DFT results

transition-state theory on HSE06-D3(BJ)//r²SCAN+rVV10 predicts that the reaction OH* + tBuCOOH → O2CtBu* + H2O (tBuCOOH = pivalic acid) on amorphous SiO2 with 4.1 OH/nm² (1.45 nm² cell, gas at 10 Pa) (remark: r2SCAN+rVV10 missed its lab check on sticking probabilities; one patch of a glass that a learned potential made; the saddle covers only part of the step; the slab has a lower form) has a log10 of the net rate per site in s⁻¹, ignoring competing reactions (150 °C) of -2.4, a log10 of the net rate per site in s⁻¹, ignoring competing reactions (250 °C) of -1.7, a log10 of the net rate per site in s⁻¹, ignoring competing reactions (350 °C) of -1.7 and a log10 of the net rate per site in s⁻¹, ignoring competing reactions (450 °C) of -1.7.
transition-state theory on optB88-vdW//r²SCAN+rVV10 predicts that the reaction O-H* + MoO2Cl2 → O-MoO2Cl* + HCl at a full inhibitor layer of chlorotrimethylsilane (bound by SiMe3Cl + H* → SiC3H9* + HCl; 2.7 per nm²), less one molecule per cell, on amorphous Al2O3 with 7.2 OH/nm² (1.11 nm² cell, gas at 10 Pa) (remark: not checked against measurements; one patch of a glass that a learned potential made; the slab has a lower form; with estimated vibrations) has a log10 of the net rate per site in s⁻¹, ignoring competing reactions (250 °C) of 0.2, a log10 of the net rate per site in s⁻¹, ignoring competing reactions (400 °C) of 0.0 and a log10 of the net rate per site in s⁻¹, ignoring competing reactions (550 °C) of -0.1.
transition-state theory on HSE06-D3(BJ)//r²SCAN+rVV10 gives the reaction MoCl5 → MoCl4* + Cl* at a full inhibitor layer of 3-hexyne (bound by hexyne + H* → C6H11*; 2.5 per nm²) on amorphous HfO2 with 6.7 OH/nm² (1.19 nm² cell, gas at 10 Pa) (remark: not checked against measurements; an unconfirmed saddle; in the adsorbed product the ligand only bridges to the surface; includes a rearrangement of the surface; one patch of a glass that a learned potential made; the adsorbed precursor is ionized, so this holds only at about one per cell; the product can fall back, so it assumes a further step that takes 1 s; with estimated vibrations) a log10 of the net rate per site in s⁻¹, ignoring competing reactions (250 °C) of 0.4, a log10 of the net rate per site in s⁻¹, ignoring competing reactions (400 °C) of 0.0 and a log10 of the net rate per site in s⁻¹, ignoring competing reactions (550 °C) of -2.0.
transition-state theory on optB88-vdW//r²SCAN+rVV10 gives the reaction HfCp(OMe)3 → C8H13HfO3* + H* (by C-H scission; HfCp(OMe)3 = (cyclopentadienyl)trimethoxohafnium) on bare Ru(0001) (1.01 nm² cell, gas at 10 Pa) (remark: r2SCAN+rVV10 missed its lab check on sticking probabilities; assumes that the H is carried off; crowded by its periodic images) a log10 of the net rate per site in s⁻¹, ignoring competing reactions (150 °C) of 4.1, a log10 of the net rate per site in s⁻¹, ignoring competing reactions (250 °C) of 4.1, a log10 of the net rate per site in s⁻¹, ignoring competing reactions (350 °C) of 4.1 and a log10 of the net rate per site in s⁻¹, ignoring competing reactions (450 °C) of 4.0.
transition-state theory on r²SCAN+rVV10 predicts that the reaction N-[C3H7Cl2Si]* + Ru(EtCp)2 → N-Ru(EtCp)* + [C3H7Cl2Si]EtCp (Ru(EtCp)2 = bis(ethylcyclopentadienyl)ruthenium) at a full inhibitor layer of trichloro(propyl)silane (bound by Si(nPr)Cl3 + H* → SiC3H7Cl2* + HCl; 2.6 per nm²) on a-Si3N4 with 4.3 NH2/nm² and 4.3 NH/nm² (1.16 nm² cell, gas at 10 Pa) (remark: not checked against measurements; from a constrained structure, not a true saddle; its edge-sharing tetrahedra may be unusually reactive; one patch of a glass that a learned potential made; the final products' energy is unknown; the slab has a lower form; with estimated vibrations) has a log10 of the net rate per site in s⁻¹, ignoring competing reactions (150 °C) of -66.2, a log10 of the net rate per site in s⁻¹, ignoring competing reactions (250 °C) of -53.8 and a log10 of the net rate per site in s⁻¹, ignoring competing reactions (350 °C) of -45.4.
transition-state theory on rev-vdW-DF2//r²SCAN+rVV10 gives the reaction C6H9* + H2O → hexyne + OH* at a full inhibitor layer of 3-hexyne (bound by hexyne → C6H9* + ½ H2; 2.7 per nm²) on bare copper(111) (1.48 nm² cell, gas at 10 Pa) (remark: r2SCAN+rVV10 missed its lab check on layers' densities and losses; a higher saddle may lie on the way; the loss may only thin the layer) a log10 of the net rate per site in s⁻¹, ignoring competing reactions (150 °C) of -2.7, a log10 of the net rate per site in s⁻¹, ignoring competing reactions (250 °C) of -2.1, a log10 of the net rate per site in s⁻¹, ignoring competing reactions (350 °C) of -1.7 and a log10 of the net rate per site in s⁻¹, ignoring competing reactions (450 °C) of -1.3.
transition-state theory on optB88-vdW//r²SCAN+rVV10 gives the reaction SiMe3(NMe2) → SiMe3* + NMe2* (SiMe3(NMe2) = (dimethylamino)trimethylsilane) on clean (111) face of CoSi2 exposing a Si-Co-Si triple layer (1.10 nm² cell, gas at 10 Pa) (remark: r2SCAN+rVV10 missed its lab check on sticking probabilities; the product can fall back, so it assumes a further step that takes 1 s; with estimated vibrations) a log10 of the net rate per site in s⁻¹, ignoring competing reactions (150 °C) of -6.9, a log10 of the net rate per site in s⁻¹, ignoring competing reactions (250 °C) of -8.3, a log10 of the net rate per site in s⁻¹, ignoring competing reactions (350 °C) of -9.2 and a log10 of the net rate per site in s⁻¹, ignoring competing reactions (450 °C) of -9.8.
transition-state theory on r²SCAN+rVV10 gives the reaction Si-H* + SiH2Cl2 → Si-Cl* + SiH3Cl on H-terminated Si0.5Ge0.5(100)-(2×1) (one H per dimer atom) (1.22 nm² cell, gas at 10 Pa) (remark: this method missed its lab check on sticking probabilities; one random arrangement of the alloy; with estimated vibrations) a log10 of the net rate per site in s⁻¹, ignoring competing reactions (150 °C) of -14.1, a log10 of the net rate per site in s⁻¹, ignoring competing reactions (250 °C) of -11.3, a log10 of the net rate per site in s⁻¹, ignoring competing reactions (350 °C) of -9.4 and a log10 of the net rate per site in s⁻¹, ignoring competing reactions (450 °C) of -8.0.
transition-state theory on rev-vdW-DF2//r²SCAN+rVV10 predicts that the reaction O-H* + Ru(tmm)(CO)3 → O-Ru(CO)3(tmm·H)* (Ru(tmm)(CO)3 = tricarbonyl(trimethylenemethane)ruthenium) at a full inhibitor layer of acetylacetone (enol) (bound by Hacac + OH* → C5H7O2* + H2O; 3.0 per nm²) on hydroxylated monoclinic ZrO2(-111), with 4.5 bridging OH per nm² (1.33 nm² cell, gas at 10 Pa) (remark: not checked against measurements; from a constrained structure, not a true saddle; the final products' energy is unknown; with estimated vibrations) has a log10 of the net rate per site in s⁻¹, ignoring competing reactions (150 °C) of -38.6, a log10 of the net rate per site in s⁻¹, ignoring competing reactions (250 °C) of -31.4 and a log10 of the net rate per site in s⁻¹, ignoring competing reactions (350 °C) of -26.4.
transition-state theory on rev-vdW-DF2//r²SCAN+rVV10 predicts that the reaction AlEt3 → AlEt2* + Et* (AlEt3 = triethylaluminium) at a full inhibitor layer of (dimethylamino)trimethylsilane (bound by SiMe3(NMe2) → SiC5H14N* + ½ H2; 2.0 per nm²) on bare tungsten(110) (1.48 nm² cell, gas at 10 Pa) (remark: not checked against measurements; from a constrained structure, not a true saddle; the product can fall back, so it assumes a further step that takes 1 s; the top may be a constrained point on the way into the layer; with estimated vibrations) has a log10 of the net rate per site in s⁻¹, ignoring competing reactions (150 °C) of -4.4, a log10 of the net rate per site in s⁻¹, ignoring competing reactions (250 °C) of -5.2 and a log10 of the net rate per site in s⁻¹, ignoring competing reactions (350 °C) of -6.8.
transition-state theory on r²SCAN+rVV10 predicts that the reaction MoCp2H2 → C10H11Mo* + H* (by C-H scission; MoCp2H2 = bis(cyclopentadienyl)dihydridomolybdenum) at a full inhibitor layer of butanethiol (bound by BuSH → C4H9S* + ½ H2; 5.9 per nm²) on bare molybdenum(110) (1.54 nm² cell, gas at 10 Pa) (remark: not checked against measurements; a structure isn't fully relaxed; from a constrained structure, not a true saddle; the final products' energy is unknown; the inhibitors move aside, over an unknown barrier; with estimated vibrations) has a log10 of the net rate per site in s⁻¹, ignoring competing reactions (150 °C) of -54.8, a log10 of the net rate per site in s⁻¹, ignoring competing reactions (250 °C) of -44.5 and a log10 of the net rate per site in s⁻¹, ignoring competing reactions (350 °C) of -37.6.
transition-state theory on optB88-vdW//r²SCAN+rVV10 gives the reaction Hf(NMe2)4 → C8H23HfN4* + H* (by C-H scission; Hf(NMe2)4 = tetrakis(dimethylamido)hafnium) at a full inhibitor layer of 3-hexyne (bound by hexyne → C6H9* + H*; 2.6 per nm²), less one molecule per cell, on clean C54-TiSi2(001) (1.57 nm² cell, gas at 10 Pa) (remark: not checked against measurements; assumes that the H is carried off; from a constrained structure, not a true saddle; the slab has a lower form; with estimated vibrations) a log10 of the net rate per site in s⁻¹, ignoring competing reactions (150 °C) of -0.9, a log10 of the net rate per site in s⁻¹, ignoring competing reactions (250 °C) of -0.7 and a log10 of the net rate per site in s⁻¹, ignoring competing reactions (350 °C) of -1.8.
transition-state theory on HSE06-D3(BJ)//r²SCAN+rVV10 gives the reaction [C4H9O3P]H* + Ru(EtCp)2 → [C4H9O3P]Ru(EtCp)* + EtCpH (Ru(EtCp)2 = bis(ethylcyclopentadienyl)ruthenium) at a full inhibitor layer of butylphosphonic acid (bound by BuPO3H2 + OH* → PC4H10O3* + H2O; 3.4 per nm²) on amorphous TiO2 with 4.1 OH/nm² (1.46 nm² cell, gas at 10 Pa) (remark: not checked against measurements; one patch of a glass that a learned potential made; with estimated vibrations) a log10 of the net rate per site in s⁻¹, ignoring competing reactions (150 °C) of -26.5, a log10 of the net rate per site in s⁻¹, ignoring competing reactions (250 °C) of -21.8 and a log10 of the net rate per site in s⁻¹, ignoring competing reactions (350 °C) of -18.5.
transition-state theory on ωB97M-V//r²SCAN+rVV10 predicts that the reaction O-H* + Ru(EtCp)2 → O-Ru(EtCp)* + EtCpH (Ru(EtCp)2 = bis(ethylcyclopentadienyl)ruthenium) at a full inhibitor layer of aniline (bound by aniline + OH* → C6H6N* + H2O; 3.9 per nm²), less one molecule per cell, on amorphous Ta2O5 with 4.7 OH/nm² (1.27 nm² cell, gas at 10 Pa) (remark: not checked against measurements; crowded by its periodic images; from a constrained structure, not a true saddle; one patch of a glass that a learned potential made; the product can fall back, so it assumes a further step that takes 1 s; the slab has a lower form; with estimated vibrations) has a log10 of the net rate per site in s⁻¹, ignoring competing reactions (150 °C) of -20.7, a log10 of the net rate per site in s⁻¹, ignoring competing reactions (250 °C) of -17.1 and a log10 of the net rate per site in s⁻¹, ignoring competing reactions (350 °C) of -13.6.
transition-state theory on r²SCAN+rVV10 predicts that the reaction BuCCH → C6H9* + H* (by C-H scission, with the H going to the surface's N; BuCCH = 1-hexyne) on bare TiN(100) (1.16 nm² cell, gas at 10 Pa) (remark: this method missed its lab check on sticking probabilities; the product can fall back, so it assumes a further step that takes 1 s; with estimated vibrations) has a log10 of the net rate per site in s⁻¹, ignoring competing reactions (150 °C) of -10.0, a log10 of the net rate per site in s⁻¹, ignoring competing reactions (250 °C) of -10.7, a log10 of the net rate per site in s⁻¹, ignoring competing reactions (350 °C) of -11.1 and a log10 of the net rate per site in s⁻¹, ignoring competing reactions (450 °C) of -11.5.